Computed values

With r2SCAN+D3(BJ), we obtain for PBr3 (P63) (under biaxial strain of -0.5% in the (0001) plane) an energy difference ΔE with respect to the unstrained lattice of 0.080 meV per atom and an avg. in-plane stress (+ = tension) of -0.053 GPa.

With r2SCAN, we obtain for HfRe2 (P63/mmc) (-0.75% biaxial strain in the (0001) plane) a density of states within about 0.4 eV of the Fermi energy of 0.772 states/eV per atom, an energy difference ΔE with respect to the unstrained lattice of 2.757 meV per atom and an avg. in-plane stress (+ = tension) of -3.438 GPa.